DFT results

- Ba$_6$S$_5$ (space group C2/m, No. 12): r2SCAN meta-GGA ρ 4.104 g/cm^3, ⟨d$_{NN}$⟩ 3.176 angstrom, a-axis lattice constant 7.874 angstrom, lattice parameter b 13.63 angstrom, c-axis length 7.872 angstrom, β angle of the conventional unit cell 109.5 °
- Hf2TiN (space group Cmmm): PBEsol+DMFT theoretical E$_g$ 0.0 eV
- chalcopyrite P$_2$SiZn: HSE06 hybrid DFT hole conductivity effective mass (directional harmonic mean) 0.309 m_0; vs experimental value: hole mass 0.4 m_e
- zeta-Fe2N-type CW$_2$: HSE06 hybrid DFT (remark: doubtful: it includes the strain energy of another functional's geometry) heat of formation 0.0 eV/atom; vs experimental value: CW2 (hexagonal): formation enthalpy -26.4 kJ/mol (298 K)
- Sn2Sb2O4ICl (space group Amm2): DFT (PBEsol) (remark: doubtful: it relaxed to a cell whose proportions differ from the given one's by over 8%) mean atomic volume 19 Å^3/atom
- CuPtW (space group P4/nmm, No. 129): DFT-LDA electronic DOS in a window of about ±0.4 eV centered on the Fermi energy 0.440 states/eV per atom
- GeSSc$_2$ (space group R$\bar{3}$m, No. 166): DFT (PBEsol) electronic DOS in a window of about ±0.4 eV centered on the Fermi energy 0.363 states/eV per atom
- Al$_5$Ir (space group P4/mmm, No. 123): DFT (PBEsol) heat of formation -0.3 eV/atom
- MnS2 (space group P-3m1): mBEEF highest spin moment of any atom 3.185 μ_B; vs experimental value: MnS2 (Pa-3): ordered moment 5 μB (for Mn, 4.2 K)
- LaFI2, sheet, two layers, turned 180°, I over La: vdW-DF-cx ionization potential 6.5 eV
- ordered ZnS$_{0.5}$Te$_{0.5}$ (space group I$\bar{4}$2d, No. 122): r2SCAN meta-GGA mean atomic volume 24 Å^3/atom
- CoGa$_2$Ni (space group P4/mmm, No. 123), 2:2 superlattice: HSE06 hybrid DFT theoretical E$_g$ 0.0 eV
- CCoFe (space group P2$_1$2$_1$2, No. 18), 2:2 superlattice: PBEsol+DMFT largest lasting magnetic moment of any d shell in the paramagnetic regime 0.817 μ_B, maximum instantaneous local moment of a d shell 1.898 μ_B, mass enhancement m*/m 1.899
- CuLiP$_2$Sr$_2$ (space group Pmm2, No. 25), 1:1 superlattice: HSE12 mean atomic volume 22 Å^3/atom
- AlCo$_2$GaSc (space group Cmmm, No. 65), 1:1 superlattice: DFT (PBEsol) mean atomic volume 15 Å^3/atom
- FeIrRh$_6$ (space group P$\bar{3}$m1, No. 164), 2:2 superlattice: r2SCAN meta-GGA electronic DOS in a window of about ±0.4 eV centered on the Fermi energy 1.114 states/eV per atom, spin polarization around the Fermi energy 12.84 %, highest spin moment of any atom 3.440 μ_B
- AsIr$_2$LaSi (space group I4mm, No. 107): HSE12s+SOC theoretical E$_g$ 0.0 eV
- Cr$_2$Ti (space group Fd$\bar{3}$m, No. 227): HISS ν (Hill average) 0.361, longitudinal sound speed in the polycrystalline material 7.250 km/s, S-wave velocity of the polycrystalline material 3.380 km/s, Debye temperature (elastic) 484.3 K
- ordered Mo$_{1.5}$W$_{1.5}$Si (space group R32, No. 155), 1:1 superlattice: PET-OMat-S (machine-learned potential) B$_0$ 264 GPa
- BaSrCa4SeTe5 (space group C2/m), 2 + 2 superlattice: PET-OMAD-S+D3(BJ) (machine-learned potential) mean atomic volume 31 Å^3/atom
- D03-ordered AlFe$_3$: HSE06 hybrid DFT (remark: doubtful: the cells may be in different spin or electronic states, so their differences needn't come from the stated change) magnetic moment 2.0 μB/atom; vs experimental value: saturation moment per atom 1.3 μB
- TaNbNi3 (space group P4mm), 1 + 1 superlattice: DFT (PBEsol) heat of formation -0.3 eV/atom
- AgGaSSe (space group P$\bar{4}$m2, No. 115), 2:2 superlattice: SevenNet-0+D3(BJ) (machine-learned potential) B$_0$ 60 GPa
- FeMn$_4$ (space group I4/m, No. 87): DFT (PBEsol) magnetic moment 1.1 μB/atom
- Cd$_4$Mg$_2$S$_4$SeTe (space group Cm, No. 8): r2SCAN meta-GGA electron effective mass 0.17 m_0
- AsGa$_2$In$_2$N$_3$ (space group P3m1, No. 156): DFT (PBEsol) mean atomic volume 16 Å^3/atom
- BiGaSe (space group C2/m, No. 12): rev-vdW-DF2 heat of formation -0.3 eV/atom
- Fe$_2$Ni$_2$TaZn (space group P$\bar{4}$m2, No. 115), 2:2 superlattice: DFT (PBEsol) magnetic moment 0.3 μB/atom
- Rh2PtTi2Al2 (space group R3m), 1 + 1 superlattice: r2SCAN meta-GGA heat of formation -1.0 eV/atom
- HfVSe4 (space group P-3m1): rVV10 magnetic moment 0.2 μB/atom
- Fe$_2$MoPt$_4$W (space group P4/mmm, No. 123), 1:1 superlattice: AM05 (remark: doubtful: it includes the strain energy of another functional's geometry) heat of formation -0.2 eV/atom
- Ca2SiGeO6 (space group R-3m), 2 + 2 superlattice: MACE-MPA-0 (machine-learned potential) B$_0$ 179 GPa